the reaction Ir(CH2CHCHCH2)(Cp)* → Ir(CH2CHCCH2)(Cp)* + H* on Ir(111) precovered with 5.6 CO per nm² (in-plane cell area 1.61 nm²) was studied in harmonic transition-state theory on optB88-vdW//rev-vdW-DF2 (remark: the same calculation in rev-vdW-DF2 missed its lab check on clean surfaces' barriers; the barrier may be too low, as DFT didn't follow the whole path; the saddle is mainly another motion than the bond's breaking; may be too fast, as any rise to the separated fragments isn't counted), where its log10 of the forward rate constant in s⁻¹ (200 °C) equals 9.7, its log10 of the forward rate constant in s⁻¹ (300 °C) equals 10.3 and its log10 of the forward rate constant in s⁻¹ (400 °C) equals 10.7. Within harmonic transition-state theory on r²SCAN+rVV10//rev-vdW-DF2, the reaction (CH3)3CNH2* → CH3C(CH2)(CH3)NH2* + H* on Rh(111) precovered with 1.9 (MeCp) per nm² (1.57 nm² cell) (remark: the same calculation in rev-vdW-DF2 missed its lab check on clean surfaces' barriers; the slab's lower magnetic state isn't used; may be too fast, as any rise to the separated fragments isn't counted) is found to have a log10 of the forward rate constant in s⁻¹ (200 °C) of 5.3, a log10 of the forward rate constant in s⁻¹ (300 °C) of 6.5 and a log10 of the forward rate constant in s⁻¹ (400 °C) of 7.4. Within harmonic transition-state theory on RPBE//rev-vdW-DF2, *MoOCl$_{4}$ → *MoCl$_{4}$ + *O on CO*-precovered Mo(110), 10.7 CO* nm⁻² (in-plane cell area 1.12 nm²) (remark: a pose with a barely broken bond is lower; an adsorbed state may be short-lived; it may split as it lands; the layer rearranges into a higher form than its reference, and a lower one may exist; only an estimate, as no saddle converged; the reactant is unbound in this method, so this means little) is found to have a log10 of the forward rate constant in s⁻¹ (200 °C) of -15.9, a log10 of the forward rate constant in s⁻¹ (300 °C) of -11.3 and a log10 of the forward rate constant in s⁻¹ (400 °C) of -8.1. Within harmonic transition-state theory on optB88-vdW//rev-vdW-DF2, the reaction Ru(EtCp)(dmpd)* + O* → Ru(dmpd)* + cyclo[C(CH2CH3)(O)CHCHCHCH]* on Ru(10-15) precovered with 5.9 O per nm² (1.69 nm² cell, dmpd: 2,4-dimethylpentadienyl) (remark: the same calculation in rev-vdW-DF2 missed its lab check on clean surfaces' barriers; the layer rearranges into a higher form than its reference, and a lower one may exist; the barrier may be far too high, as the path may not begin at the reactant's lowest pose; the search may have missed a lower arrangement of the layer; the barrier may be too low, as DFT didn't follow the whole path; DFT didn't follow the whole path; the saddle is mainly another motion than the bond's breaking; may be too fast, as any rise to the separated fragments isn't counted) is found to have a log10 of the forward rate constant in s⁻¹ (200 °C, per site at unit coverages) of -23.1, a log10 of the forward rate constant in s⁻¹ (300 °C, per site at unit coverages) of -16.9 and a log10 of the forward rate constant in s⁻¹ (400 °C, per site at unit coverages) of -12.5.